Simulation summary

Q: What does LDA give for a (110) film of Sr2Cu (about 8 Å thick)?
A: The work function φ is 2.75 eV.